DFT results

Q: What does PBEsol on rescaled r2SCAN geometries give for a free-standing 0.66 nm thick (111) film of Rh (space group Fm-3m) (3 atomic layers)?
A: The density of states at the Fermi level is 1.52 states/(eV atom).

Q: What does r2SCAN+rVV10 give for the removal of one surface atom as ZrF4(g) on rearranged form of fluorinated monoclinic ZrO2(-111), with F, after adsorbing 0.8 HF per nm² (1.33 nm² cell) (remark: not checked against measurements; a rebuilt layer, which a real surface needn't reach; an upper bound)?
A: The removal energy (at the easiest site found, with any ligands taken from the surface) is 2.75 eV.

Q: What does rev-vdW-DF2//r2SCAN+rVV10 give for the reaction Mo(PhEt)2 → Mo(PhEt)* + PhEt* (Mo(PhEt)2 = bis(ethylbenzene)molybdenum) at a full inhibitor layer of acetic acid (bound by AcOH → C2H3O2* + ½ H2; 5.6 per nm²), less one molecule per cell, on bare TiN(100) (1.78 nm² cell) (remark: not checked against measurements; a spectator ligand has slipped on or left its metal; from a constrained structure, not a true saddle)?
A: The transition-state energy (relative to the separated reactants) is 2.08 eV, the activation barrier (from the adsorbed state) is 2.92 eV and the shift of the transition-state energy by the inhibitor (inhibited less uninhibited surface, each at its best site) is 1.87 eV.

Task: estimate the HSE06-D3(BJ)//r2SCAN+rVV10 result for the ligand transfer F* + Hacac → acac* + HF, which hands acac to a top Al atom (originally bonded to 3 O and 3 F) on fluorinated α-phase Al2O3(0001) with 15.3 F per square nanometre (1.37 nm² supercell) (remark: not checked against measurements; a surface atom is also pulled from its site; the product has a lower form).
Answer: reaction energy (from the separated reactants to the separated products) 2.45 eV and desorption energy of the gaseous product 0.79 eV

Task: estimate the transition-state theory on optB88-vdW//r2SCAN+rVV10 result for butanethiol adsorbed on Ge(100)-(2×1) with two H per dimer, one on each dimer atom (1.28 nm² surface unit cell, gas-phase pressure of 10 Pa) (remark: not checked against measurements).
Answer: log10 of the equilibrium fractional coverage by the intact molecule, ignoring reactions (250 °C) -8.4

Q: What does transition-state theory on r2SCAN+rVV10 give for bis(ethylcyclopentadienyl)ruthenium adsorbed on a full inhibitor layer of 1,3-dimethylimidazol-2-ylidene (bound by IMe + H* → C5H9N2*; 0.7 per nm²) on amorphous SiO2 with 4.1 OH/nm² (1.45 nm² surface unit cell, gas-phase pressure of 10 Pa) (remark: not checked against measurements; one patch of a glass that a learned potential made; the slab has a lower form; with estimated vibrations)?
A: The log10 of the equilibrium fractional coverage by the intact molecule, ignoring reactions (250 °C) is -4.4.

Q: What does rev-vdW-DF2//r2SCAN+rVV10 give for the etch step *NbBr2 + *Br → NbBr3(g) (the Nb is an adatom, and takes Br from the terrace) on Br-covered Nb(110) (3.3 Br atoms per nm² on the terrace) (1.23 nm² supercell) (remark: not checked against measurements)?
A: The reaction energy (to the adsorbed products, before desorption) is 0.16 eV.

Q: What does RPBE-D3//r2SCAN+rVV10 give for CO adsorbed on fluorinated β-Ga2O3(010) with 2.9 terminal and 8.7 bridging F per nm² (coverage 0.73 × 10¹⁴ cm⁻², molecular state) (remark: not checked against measurements; the surface is metastable, as it has a lower form)?
A: The adsorption energy (negative if bound) is -0.56 eV.

Q: What does PBE0-D3(BJ) give for gaseous SiMe(OMe)3?
A: The dipole moment is 1.15 D, the HOMO energy is -8.06 eV, the calculated HOMO-LUMO gap is 7.87 eV, the zero-point energy is 434.5 kJ/mol, the standard entropy at 298 K is 463 J/(mol K) and the harmonic wavenumber of the strongest infrared band is 1147 cm-1.

Q: What does ωB97X-D3(BJ) give for the transition state of the gas-phase reaction MoCp2 + Si(NH2)4 → MoH(NHSi(NH2)3)Cp2 (singlet path; second reactant: a molecular model of an amino group; surface modeled: silicon nitride)?
A: The H-N distance (breaking bond) is 1.37 Å, the H-N Mayer bond order (breaking bond) is 0.32, the Mo-H distance (forming bond) is 1.73 Å, the Mo-H Mayer bond order (forming bond) is 0.54, the Mo-N distance (forming bond) is 2.25 Å and the Mo-N Mayer bond order (forming bond) is 0.45.

Q: What does r2SCAN+rVV10 give for the reaction RuO4 → RuO4* (between the inhibitors) at a full inhibitor layer of benzotriazole (bound by benzotriazole → C6H4N3* + ½ H2; 4.7 per nm²) on Cu(111) (clean surface) (surface cell area 1.48 nm²) (remark: not checked against measurements; the inhibitors move aside, over an unknown barrier)?
A: The reaction energy (from the separated reactants to the adsorbed products) is -3.14 eV.

Q: What does LAK on r2SCAN geometries give for a Ga atom (neighbours O at 1.87, 1.93, 1.98 and 2.02 Å; H at 1.79 Å; nearest metal Ga at 2.83 Å; 1.74 Å from the defect) at an O vacancy holding one H (charge 0; as H on metal; the missing O was bonded to 3 Ga; nearest metals Ga at 1.7 Å, Ga at 1.7 Å, Ga at 2.0 Å, Ga at 3.3 Å and Zn at 3.4 Å) in amorphous oxide of Ga and Zn in the atomic ratio 2:1 (remark: a learned potential made the glass; this form is never the stable one in HSE06)?
A: The net s spin on the atom (in its PAW sphere) is 0.003 electrons, the net p spin on the atom (in its PAW sphere) is 0.009 electrons and the net d spin on the atom (in its PAW sphere) is 0.010 electrons.

Task: estimate the RPBE//rev-vdW-DF2 result for the surface reaction CH3NH_ads → CH3_ads + NH_ads at the Al/Co-terminated (110) surface of CoAl.
Answer: activation barrier from the adsorbed reactant 1.40 eV

Task: estimate the LAK + Landauer transport result for Mg at the Σ5 (310)[001] symmetric tilt grain boundary in bcc Mo (substituting for Mo, 1.27 solute atoms per nm²) (remark: the same calculation in r2SCAN missed its lab check on pure metals' clean boundaries; may not be converged).
Answer: specific resistance added to the clean boundary's 0.195 fΩ m², specific resistance 0.898 fΩ m², mean electron reflection probability 51.5 % and Landauer conductance per area 0.5734 ×10¹⁵ S/m²

Task: estimate the harmonic transition-state theory on optB88-vdW//rev-vdW-DF2 result for BH* → B* + H* on Ni(111) (remark: the same calculation in rev-vdW-DF2 missed its lab check on barriers).
Answer: log10 of the forward rate constant in s⁻¹ (200 °C) 5.0, log10 of the forward rate constant in s⁻¹ (300 °C) 6.5, log10 of the forward rate constant in s⁻¹ (400 °C) 7.6 and log10 of the backward rate constant in s⁻¹ (300 °C, per site at unit coverages) 10.3

Task: estimate the PBEsol on r2SCAN geometries result for an interstitial Co in organosilicate glass (SiCOH) with a methyl-to-Si ratio of 1 (Fermi level in the centre of the gap) (remark: not checked against measurements; the glass is a bond-switching model; a higher charge may be more stable).
Answer: most stable charge state 1 e